Calculated properties

## LiCoAlF6 in P42nm, tetragonal, double counting: following, kelvin: 600
PBEsol+DMFT at 600 K results
mean lasting moment of the Co atoms by DMFT: 2.9 μB

## LiCoBO3 in P-1, triclinic, kelvin: 600
PBEsol+DMFT at 600 K results
mean lasting moment of the Co atoms by DMFT: 2.9 μB

## BaCoF4 in Cmc21, orthorhombic, double counting: following, kelvin: 600
PBEsol+DMFT at 600 K results
mean lasting moment of the Co atoms by DMFT: 2.9 μB

## CoB2O4 in C2/c, monoclinic, kelvin: 600
PBEsol+DMFT at 600 K results
mean lasting moment of the Co atoms by DMFT: 2.9 μB